AlN, Ge-on-N substitution, charge +1, spin 1, about Cs symmetry, nucleus: N with 4 Al at 1.86 to 1.90 Å, 3.05 Å from the atom with the most spin, mean of 2 alike by HSE06 -> net p spin on the atom (in its PAW sphere) 0.057 electrons
antiferrodistortive SrTiO₃, Cu-on-Ti substitution, charge -1, spin 1, about C1 symmetry, nucleus: O with 1 Ti at 1.88 Å, 1 Cu at 1.99 Å and 3 Sr at 2.65 to 2.73 Å, 1.99 Å from the atom with the most spin, mean of 3 alike by HSE06 (remark: some of the distortion may be the host's own) -> net p spin on the atom (in its PAW sphere) 0.103 electrons
ordered Hf₀.₅Zr₀.₅O₂ [Pc, #7], complex of a C-on-O substitution and a vacancy on the O sublattice, polar orthorhombic phase, Hf and Zr in alternate (001) planes, charge +3, spin 1/2, on the O site with 1 Hf and 2 Zr at a mean 2.11 Å and the O site with 2 Hf and 1 Zr at a mean 2.11 Å, about C1 symmetry, nucleus: O with 1 C at 1.40 Å, 1 Hf at 2.17 Å and 2 Zr at 2.21 to 2.28 Å, 1.4 Å from the atom with the most spin by HSE06 -> net p spin on the atom (in its PAW sphere) 0.063 electrons
ZnO, complex of a vacancy on the Zn sublattice and H in an interstitial position, charge 0, spin 1/2, about C1 symmetry, nucleus: O with 3 Zn at 2.00 to 2.01 Å, with the most spin by HSE06 -> net p spin on the atom (in its PAW sphere) 0.669 electrons
low quartz (SiO₂), complex of a C-on-Si substitution and a Sn-on-Si substitution, charge +1, spin 1/2, about C1 symmetry, nucleus: O with 2 Si at 1.60 to 1.62 Å, 2.56 Å from the atom with the most spin by HSE06 -> net p spin on the atom (in its PAW sphere) 0.048 electrons
rutile GeO₂ [P4₂/mnm, #136], N-on-O substitution, charge 0, spin 1/2, about C2v symmetry, nucleus: O with 3 Ge at 1.88 to 1.92 Å, 2.69 Å from the atom with the most spin, mean of 4 alike by HSE06 -> net p spin on the atom (in its PAW sphere) 0.014 electrons
alpha-Al₂O₃, complex of H in an interstitial position and H in an interstitial position, charge +1, spin 1/2, about C1 symmetry, nucleus: O with 1 H at 1.06 Å and 4 Al at 1.91 to 2.15 Å, 2.14 Å from the atom with the most spin by HSE06 (remark: this charge is never the stable one) -> net p spin on the atom (in its PAW sphere) 0.088 electrons
bixbyite In₂O₃, Cu-on-In substitution, charge 0, spin 1, on the In site with 6 O at a mean 2.18 Å, about S6 symmetry, nucleus: O with 1 Cu at 2.06 Å and 3 In at 2.16 to 2.22 Å, 2.06 Å from the atom with the most spin, mean of 6 alike by HSE06 -> net p spin on the atom (in its PAW sphere) 0.131 electrons
GaN, complex of a Mg-on-Ga substitution and a vacancy on the Ga sublattice, charge -1, spin 3/2, about C1 symmetry, nucleus: N with 3 Ga at 1.93 to 1.94 Å, 3.6 Å from the atom with the most spin by HSE06 -> net p spin on the atom (in its PAW sphere) 0.528 electrons
C [Fd3̄m, #227], substitutional O, charge +1, spin 1/2, about C3v symmetry, nucleus: O with 3 C at 1.53 Å, part of the defect, 2.11 Å from the atom with the most spin by HSE06 -> net p spin on the atom (in its PAW sphere) 0.048 electrons
monoclinic HfO2 [P21/c], In on Hf's site, charge +1, spin 1, about C1 symmetry, nucleus: O with 2 Hf at 2.07 to 2.10 Å, 1 O at 2.32 Å and 1 In at 2.50 Å, 2.98 Å from the atom with the most spin by HSE06 (remark: a lower, rearranged state exists) -> net p spin on the atom (in its PAW sphere) 0.512 electrons
monoclinic Ga₂O₃, vacancy on the Ga sublattice, charge -1, spin 1, on the Ga site with 4 O at a mean 1.84 Å, about C2h symmetry, nucleus: O with 2 Ga at 1.97 to 1.98 Å, with the most spin, mean of 2 alike by HSE06 -> net p spin on the atom (in its PAW sphere) 0.733 electrons
anatase (TiO₂), Al-on-Ti substitution, charge 0, spin 1/2, about Cs symmetry, nucleus: O with 3 Ti at 1.92 to 2.00 Å, 2.72 Å from the atom with the most spin, mean of 2 alike by HSE06 (remark: a lower, rearranged state exists) -> net p spin on the atom (in its PAW sphere) 0.033 electrons
rutile SnO₂, oxygen–tin divacancy, charge -1, spin 1/2, about C1 symmetry, nucleus: O with 3 Sn at 2.07 to 2.08 Å, 2.63 Å from the atom with the most spin by HSE06 -> net p spin on the atom (in its PAW sphere) 0.053 electrons
InGaZnO₄ [P2/m, #10], Tc-on-Ga substitution, Ga and Zn ordered in rows, charge +2, spin 1, about Cs symmetry, nucleus: O with 1 Tc at 1.94 Å and 3 In at 2.25 to 2.31 Å, 1.94 Å from the atom with the most spin by HSE06 -> net p spin on the atom (in its PAW sphere) 0.066 electrons
sinoite (Si₂N₂O), B-on-Si substitution, charge +1, spin 1, about C1 symmetry, nucleus: O with 1 B at 1.42 Å and 1 Si at 1.64 Å, 2.49 Å from the atom with the most spin by HSE06 -> net p spin on the atom (in its PAW sphere) 0.072 electrons
β-Si₃N₄ [P6₃/m, #176], Si antisite on the N site, charge +2, spin 1/2, on the N site with 3 Si at a mean 1.73 Å, about C1 symmetry, nucleus: N with 3 Si at 1.71 to 1.74 Å, 2.97 Å from the atom with the most spin by HSE06 -> net p spin on the atom (in its PAW sphere) 0.048 electrons
diamond cubic Si [Fd-3m], vacancy of Si next to interstitial O, charge -1, spin 1/2, about C2v symmetry, nucleus: O with 2 Si at 1.68 Å, part of the defect, 3.05 Å from the atom with the most spin by HSE06 -> net p spin on the atom (in its PAW sphere) 0.010 electrons